{"compound": "titanium tantalum nitride TiTaN2", "space_group": "I41/amd, #141", "system": "Ga-on-Ta substitution (Ga_Ta), ordered phase of the alloy", "method": "r2SCAN", "remark": "not checked against measurements", "solution energy of Ga relative to bulk Ga and bulk Ta [eV]": 2.38}
{"compound": "wurtzite AlN", "space_group": "P63mc", "system": "Hf on Al's site next to interstitial N, charge 0, Cs symmetry", "method": "r2SCAN", "d(N–N) at the defect [Å]": 1.491, "total magnetic moment (spin contribution) [Bohr magnetons]": 0}
{"compound": "elementary step SiH3Cl* → SiH2Cl* + H* on CoSi(100) (Co/Si termination) precovered with 1.9 ethylcyclopentadienyl (EtCp) per nm²", "system": "cell cross-section 1.56 nm^2", "method": "r2SCAN+rVV10//rev-vdW-DF2", "remark": "not checked against measurements; it may split as it lands; the slab's lower magnetic state isn't used", "reaction energy at infinite separation of the adsorbed species [eV]": -0.14}
{"compound": "polar o-HfO2 with 6.25% of the cations replaced by Sc and 1.56% of the O sites left vacant as compensation", "system": "(001)-oriented film at +3% biaxial strain, single Hf30Sc2O63 special quasirandom structure, lowest unconstrained polarization-switching path found for 32 formula units", "method": "r2SCAN+rVV10", "volume per cation site (TS) [Å^3]": 34.75, "calculated energy gap (at the transition state) [eV]": 4.00}